Calculated properties

1. Li2YSbS4 in I-4m2: DFT-HSE06 index of refraction n for 193 nm light 1.770, 193 nm extinction coefficient 1.351